{"formula": "BeGeAs2", "sg": "Pna21, orthorhombic", "case": "interstitial H atom (H_{i})", "xc": "the study of a defect (r²SCAN, against HSE06's band edges)", "mid-gap defect formation energy in the most favourable chemical-potential limit [eV]": 2.18}
{"formula": "Cu27Se16", "sg": "Pm, monoclinic", "xc": "PET-MAD corrected by r²SCAN, by classical dynamics", "Cu diffusion activation energy Ea (pristine crystal, MD with a DFT-corrected MLIP) [eV]": 0.20, "log Dtr (or upper bound) for Cu in the ideal lattice at T = 600 K [log₁₀ of cm²/s]": -5.04}
{"formula": "M'-YTaO4", "sg": "P2/c", "case": "O vacancy", "xc": "the study of a defect (r²SCAN, against HSE06's band edges)", "oxygen vacancy formation energy (oxygen-poor limit, EF at midgap) [eV]": -0.23}
{"formula": "Be2GeO4", "sg": "P-1, triclinic", "case": "N on the O site (N_{O})", "xc": "r²SCAN, against HSE06's band edges", "donor ionization energy ΔED from the conduction band edge [eV]": 5.24, "acceptor transition level relative to the valence band maximum [eV]": 2.24, "energy depth of the deepest N-related level [eV]": 2.24}
{"formula": "Ag15Al16RhSe24S8", "sg": "P1, triclinic", "xc": "r²SCANh", "theoretical band gap [eV]": 2.06}
{"formula": "CdBeSe2", "sg": "I-42d, tetragonal", "xc": "r²SCAN+rVV10", "shear elastic modulus [GPa]": 29, "elastic modulus (E) [GPa]": 77}
{"formula": "SO2(0 1 0) slab", "sg": "Aea2, orthorhombic", "xc": "r2SCAN", "surface energy per unit area [J/m2]": 0.09}
{"formula": "ErMo15C8", "sg": "Cm, monoclinic", "xc": "r2SCAN", "crystallographic density Dx [g cm⁻³]": 9.25, "decomposition energy (negative if stable) [meV per atom]": 40, "DOS at EF [per eV per atom]": 0.42}
{"formula": "Sr2ZrTiN4(0 0 1) slab", "sg": "P4/nmm, tetragonal", "xc": "r2SCAN", "surface energy per unit area [J/m2]": 0.82}
{"formula": "cinnabar HgTe", "case": "interstitial Cu atom (Cu_{i})", "xc": "r²SCAN+rVV10", "remark": "may include the filling of a band", "interstitial copper binding energy [eV]": -1.11}
{"formula": "Sr2ZrMoO6", "sg": "P21/c, monoclinic", "xc": "r2SCAN", "E_form [eV/atom]": -3.09}
{"formula": "In4SnBi4", "sg": "I4/m", "xc": "r²SCAN+rVV10", "cell volume per atom [Å^3/atom]": 28.7}